First-principles data

compound, case, functional, remark, initial-state Ga 1s binding-energy shift (relative to its element's mean in the defect-free film) [eV], initial-state Ga 1s binding-energy shift (relative to the same atom without the defect) [eV]
amorphous form of InGaZnO₄, "Ga atom (bonded to 6 O; 2.75 Å from the defect) at interstitial H (charge -1; as H on metal; nearest metals In at 1.8 Å, In at 1.8 Å, Ga at 2.7 Å, Ga at 3.1 Å and In at 3.2 Å)", r2SCAN, "not checked against measurements; a learned potential made the glass; usually not the lowest form at this charge; without the cell's charged background, about 0.2 eV higher per unit of positive charge; with the core hole its sign may differ", -0.18, 0.27